Simulation summary

At the HSE06, with r²SCAN's spin-orbit correction level, In4GeS4 (Pa-3) shows a calculated bandgap of the PV cell absorber of 1.98 eV.

According to r2SCAN, TiTa₄ (R3̄m) (remark: the magnetic order is undecided) has a magnetic moment of 0.10 μB per atom.